First-principles data

According to r²SCAN shifted to the HSE06 gap + SOC, radium bismuth iodide (Ra2BiI) (R-3m, no. 166) has an ordinary refractive index at 589 nm of 2.53 and a refractive index at 589 nm for light polarized along c of 2.96.

At the r²SCAN+rVV10 shifted to the HSE06 gap level, C10H9F3N2O (P21, no. 4) shows a refractive index for 589 nm light polarised at an angle of 35° to the a-axis of 1.59, a refractive index along the b axis at 589 nm of 1.70 and a refractive index (589 nm, 15° from c) of 2.10.